DFT results

When MgPo in No. 186 is calculated with HSE06 with spin-orbit coupling, the excess of the least direct gap over the band gap by HSE06 with spin-orbit coupling is 0.00 eV and the narrowing of HSE06's band gap by spin-orbit coupling is 0.80 eV.

When Ag2PdBr6 in C2/m is calculated with HSE06 with spin-orbit coupling, the excess of the least direct gap over the band gap by HSE06 with spin-orbit coupling is 0.23 eV and the narrowing of HSE06's band gap by spin-orbit coupling is 0.01 eV.

We ran HSE06 with spin-orbit coupling on NaSbSe₂ in No. 91 and found that its excess of the least direct gap over the band gap by HSE06 with spin-orbit coupling is 0.00 eV and its narrowing of HSE06's band gap by spin-orbit coupling is 0.05 eV.

When MgI₂ in No. 227 is calculated with HSE06 with spin-orbit coupling, the excess of the least direct gap over the band gap by HSE06 with spin-orbit coupling is 0.00 eV and the narrowing of HSE06's band gap by spin-orbit coupling is 0.39 eV.